Simulation summary

Compound & Symmetry & Method & Result \\
\hline
orthorhombic Bi$_2$CuMnS$_5$ & Cmc2$_1$ & DFT-HSE06 & theoretical minimum direct band gap 0.19 eV \\
rhombohedral BaGa$_2$O(BO$_3$)$_2$ & R32 & DFT-HSE06 & theoretical minimum direct band gap 5.77 eV; theoretical band gap in the presence of spin-orbit coupling 5.72 eV \\